DFT results

r²SCAN+rVV10 gives polar orthorhombic Hf$_{0.5}$Zr$_{0.5}$O$_2$ (space group 29) with cation-site Ga at 6.25% and compensating O vacancies on 1.56% of the O sublattice ((111) thin film, +2% epitaxial strain, one Hf$_{15}$Zr$_{15}$Ga$_2$O$_{63}$ SQS supercell, lowest unconstrained path found for ferroelectric switching of 32 f.u.) (remark: not checked against measurements; its saddle is one of uniform reversal) a switching barrier E$_b$ of 25.6 meV per formula unit.

r²SCAN+rVV10 predicts that wurtzite GaN with Si on 12.5% of the cation sites and compensating vacancies on 4.17% of the cation sites (stress-free, one quasi-random Ga40Si6N48 cell, uniform polarization reversal through the layered hexagonal structure) (remark: not checked against measurements) has a switching barrier E$_b$ of 434.5 meV per formula unit, a ΔE between final and initial polarization states, E$_{final}$ − E$_{initial}$, with dopants kept on their original sites of 8.6 meV per formula unit and a ½ΔP on switching, c-axis component of 137.0 μC/cm².

DFT-r2SCAN gives polar orthorhombic (Pca21) HfO2 with Ta on 12.5% of the cation sites and compensating vacancies on 3.12% of the cation sites (stress-free, one quasi-random Hf27Ta4O64 cell, uniform polarization reversal through the tetragonal structure) (remark: not checked against measurements; the tetragonal structure is distorted) a switching barrier E$_b$ of 70.2 meV per formula unit, a ΔE between final and initial polarization states, E$_{final}$ − E$_{initial}$, with dopants kept on their original sites of 3.2 meV per formula unit and a ½ΔP on switching, c-axis component of 53.3 μC/cm².

DFT (LDA) predicts that wurtzite-structure GaN containing 16.7 at.% magnesium and 16.7 at.% zirconium relative to total cations (zero stress, one Ga$_{32}$Mg$_8$Zr$_8$N$_{48}$ SQS supercell, best unconstrained minimum-energy path found for switching 48 f.u.) (remark: not checked against measurements) has a switching barrier E$_b$ of 89.1 meV per formula unit.

r²SCAN+rVV10 predicts that polar orthorhombic (Pca21) HfO2 with Si on 3.12% of the cation sites (stress-free, one quasi-random Hf31SiO64 cell, uniform polarization reversal with the polar and spacer layers swapping roles) (remark: not checked against measurements; another path to the same state is lower) has a switching barrier E$_b$ of 63.4 meV per formula unit.

r²SCAN+rVV10 gives polar orthorhombic Hf$_{0.5}$Zr$_{0.5}$O$_2$ (space group 29) with cation-site Sc at 12.5% and compensating O vacancies on 3.12% of the O sublattice (zero external stress, single Hf$_{14}$Zr$_{14}$Sc$_4$O$_{62}$ SQS cell, concerted ferroelectric switching by O migration across the cation layers via Pbcm) (remark: not checked against measurements) a switching barrier E$_b$ of 178.8 meV per formula unit, a ΔE between final and initial polarization states, E$_{final}$ − E$_{initial}$, with dopants kept on their original sites of 15.2 meV per formula unit and a ½ΔP on switching, c-axis component of 73.2 μC/cm².

r²SCAN+rVV10 gives wurtzite-structure AlN containing 12.5 at.% calcium and 12.5 at.% titanium relative to total cations (zero stress, one Al$_{36}$Ca$_6$Ti$_6$N$_{48}$ SQS supercell, best unconstrained minimum-energy path found for switching 48 f.u.) (remark: not checked against measurements) a switching barrier E$_b$ of 58.1 meV per formula unit.

r²SCAN+rVV10 predicts that wurtzite GaN with B on 4.17% of the cation sites ((0001) film at +2% biaxial strain, one quasi-random Ga46B2N48 cell, uniform polarization reversal through the layered hexagonal structure) (remark: not checked against measurements) has a switching barrier E$_b$ of 456.8 meV per formula unit and a ΔE between final and initial polarization states, E$_{final}$ − E$_{initial}$, with dopants kept on their original sites of 0.0 meV per formula unit.

HSE06 on r²SCAN+rVV10 geometries predicts that polar orthorhombic ZrO$_2$ (space group 29) with cation-site Y at 6.25% and compensating O vacancies on 1.56% of the O sublattice ((111) layer under equibiaxial strain of -3%, one Zr$_{30}$Y$_2$O$_{63}$ special quasi-random cell, domain-wall-free polarization reversal through the tetragonal phase) (remark: not checked against measurements; the path passes a structure below both polar states) has a switching barrier E$_b$ of 16.1 meV per formula unit.

r²SCAN+rVV10 gives polar orthorhombic (Pca21) Hf0.5Zr0.5O2 with Gd on 3.12% of the cation sites and F on 1.56% of the anion sites (stress-free, one quasi-random Zr16Hf15GdO63F cell, uniform polarization reversal through the tetragonal structure) (remark: not checked against measurements) a switching barrier E$_b$ of 59.3 meV per formula unit, a ΔE between final and initial polarization states, E$_{final}$ − E$_{initial}$, with dopants kept on their original sites of 4.0 meV per formula unit and a ½ΔP on switching, c-axis component of 52.1 μC/cm².

HSE06 on r²SCAN+rVV10 geometries predicts that polar orthorhombic (Pca21) HfO2 with Ti on 18.8% of the cation sites (stress-free, one quasi-random Hf26Ti6O64 cell, uniform polarization reversal with oxygen crossing the cation planes, through Pbcm) (remark: not checked against measurements) has a switching barrier E$_b$ of 145.1 meV per formula unit.

DFT (LDA) predicts that polar orthorhombic (Pca21) ZrO$_2$ with Ce on 6.25% of the cation sites (biaxially strained (-3%) (001) film, single Zr$_{30}$Ce$_2$O$_{64}$ SQS, coherent polarization reversal by exchange of the polar and nonpolar spacer layers) (remark: not checked against measurements) has a switching barrier E$_b$ of 23.3 meV per formula unit, a ΔE between final and initial polarization states, E$_{final}$ − E$_{initial}$, with dopants kept on their original sites of 0.0 meV per formula unit and a ½ΔP on switching, c-axis component of 60.5 μC/cm².

DFT-PBEsol gives polar orthorhombic (Pca21) ZrO$_2$ with Ti on 6.25% of the cation sites ((001) layer under equibiaxial strain of -1%, one Zr$_{30}$Ti$_2$O$_{64}$ special quasi-random cell, domain-wall-free polarization reversal through the tetragonal phase) (remark: not checked against measurements) a switching barrier E$_b$ of 42.1 meV per formula unit, a ΔE between final and initial polarization states, E$_{final}$ − E$_{initial}$, with dopants kept on their original sites of 2.5 meV per formula unit and a ½ΔP on switching, c-axis component of 58.1 μC/cm².

DFT (LDA) gives polar orthorhombic (Pca21) ZrO2 with Si on 6.25% of the cation sites, with the dopants filling adjacent cation planes in turn, normal to the polar phase's b axis (stress-free, Zr30Si2O64 cell, uniform polarization reversal with oxygen crossing the cation planes, through Pbcm) (remark: not checked against measurements) a switching barrier E$_b$ of 186.5 meV per formula unit, a ΔE between final and initial polarization states, E$_{final}$ − E$_{initial}$, with dopants kept on their original sites of 0.1 meV per formula unit and a ½ΔP on switching, c-axis component of 79.3 μC/cm².

r²SCAN+rVV10 predicts that polar orthorhombic HfO$_2$ (space group 29) with cation-site Al at 6.25% and compensating O vacancies on 1.56% of the O sublattice (biaxially strained (-2%) (111) film, single Hf$_{30}$Al$_2$O$_{63}$ SQS, coherent polarization reversal by exchange of the polar and nonpolar spacer layers) (remark: not checked against measurements; the polar phase is strongly distorted; the saddle didn't fully converge; the band's highest image may be no saddle) has a switching barrier E$_b$ of 28.9 meV per formula unit.

DFT-r2SCAN predicts that wurtzite AlN with Gd on 33.3% of the cation sites (stress-free, one quasi-random Al32Gd16N48 cell, uniform polarization reversal through the layered hexagonal structure) (remark: not checked against measurements) has a switching barrier E$_b$ of 254.2 meV per formula unit and a ΔE between final and initial polarization states, E$_{final}$ − E$_{initial}$, with dopants kept on their original sites of 2.5 meV per formula unit.